Calculated properties

| Crystal | Symmetry | System | Method | Remark | Surface energy [J/m2] |
|---|---|---|---|---|---|
| MgSnO4H2(100) surface | C2/m, No. 12 | - | r2SCAN+rVV10 | - | 0.54 |
| RbMnZnAs2 | Pnma | (001) surface | r2SCAN | - | 0.37 |
| GaLaSb2(041) surface | C2221, No. 20 | - | r2SCAN+rVV10 | - | 0.85 |
| zirconium diantimonide(110) surface | I4/mcm, No. 140 | - | r2SCAN | - | 1.00 |
| lanthanum yttrium oxide(01-12) surface | R-3, No. 148 | - | r2SCAN | - | 1.02 |
| Heusler SnMnCo2(311) surface | - | - | r2SCAN | - | 1.72 |
| Ti3Hf3N5(13-3) surface | C2/m, No. 12 | - | r2SCAN | - | 1.65 |
| Si2(CN2)N2 | Aea2 | (011) surface | r2SCAN | may be polar | 1.82 |
| vanadium(V) oxide(201) surface | Pnma, No. 62 | - | r2SCAN | - | 0.33 |
| Ga7Be3Pt2Ir8(113) surface | P4mm, No. 99 | - | r2SCAN | - | 1.72 |
| TaY4N5(130) surface | I4, No. 79 | - | r2SCAN | - | 1.20 |
| Al6Be2Ru3Hf(11-20) surface | P6/mmm, No. 191 | - | r2SCAN | - | 2.04 |
| In4Mg3Se9(11-1) surface | C2, No. 5 | - | r2SCAN+rVV10 | - | 0.63 |
| SnCd2SiP4(103) surface | I-4, No. 82 | - | r2SCAN | may be polar | 0.84 |
| Ir2RuTi2GeSi(110) surface | I212121, No. 24 | - | r2SCAN | may be polar | 2.15 |
| Zn3CdSb2N6(110) surface | P21, No. 4 | - | r2SCAN+rVV10 | may be polar | 1.53 |
| AlCuLa2O6(001) surface | P21/c, No. 14 | - | r2SCAN | - | 1.44 |
| AlCo3Ta2(10-11) surface | P63/mmc, No. 194 | - | r2SCAN | - | 2.74 |
| PtZn2O4(201) surface | Cmm2, No. 35 | - | r2SCAN | - | 1.30 |
| rhodium sesquioxide(01-12) surface | R-3c, No. 167 | - | r2SCAN+rVV10 | - | 1.87 |
| TlCu2O4 | I41/a | (101) surface | r2SCAN+U+rVV10 | may be polar | 1.48 |
| Sn3Ac(110) surface | Pm-3m, No. 221 | - | r2SCAN | - | 0.55 |
| AlSrSi(10-12) surface | P-6m2, No. 187 | - | r2SCAN | - | 0.94 |
| Os4ReTa2GeB2(311) surface | P4/mbm, No. 127 | - | r2SCAN | - | 2.84 |
| Cd2Mg2TeS3(010) surface | Pmn21, No. 31 | - | r2SCAN+rVV10 | - | 0.48 |
| Au4Ta3Ti6C6(0001) surface | R-3m, No. 166 | - | r2SCAN | - | 0.90 |
| AlSrGeH(01-12) surface | P3m1, No. 156 | - | r2SCAN | may be polar | 0.95 |
| Na3In2P3O12(100) surface | C2/c, No. 15 | - | r2SCAN | - | 0.79 |
| Zr5Si3C(0001) surface | P63/mcm, No. 193 | - | r2SCAN | - | 2.03 |
| Ti2CBi(0001) surface | R-3m, No. 166 | - | r2SCAN+rVV10 | - | 0.94 |
| InK3As2(211) surface | Ibam, No. 72 | - | r2SCAN+rVV10 | - | 0.37 |
| Li6Zn3Ga2WS12 | P222 | (001) surface | r2SCAN | - | 0.38 |